When tetrakis(dimethylamido)hafnium adsorbed on a full inhibitor layer of trimethoxy(phenyl)silane (bound by SiPh(OMe)3 → SiC9H13O3* + ½ H2; 1.3 per nm²) on W (110), bare (1.48 nm² periodic slab model) is calculated with r2SCAN+rVV10, the shortest distance from the molecule's H to the surface's W is 2.92 Å, the precursor Hf height relative to the top of the undisturbed layer (highest heavy atom) is 0.8 Å and the net Bader charge on the adsorbed molecule is -0.02 e.